| crystal | case | functional | remark | core-level W 4f7/2 binding energy (from the Fermi level, calibrated to one measured line) [eV] | core-level W 4f7/2 binding-energy shift (relative to the substrate's own line) [eV] |
|---|---|---|---|---|---|
| W(110) (clean surface) | surface W atom (bonded to 10 W, and to O and C of the adsorbate; level with the adsorbate-free surface's top heavy atom; one of 3 alike) beside the adsorbed product of the step W(CO)6 → W(CO)5* + CO*, coverage 0.88 per nm² | RPBE ΔSCF on r²SCAN+rVV10 geometries | its lab check passed, but had no case like this; the product may have lower forms | 31.44 | 0.05 |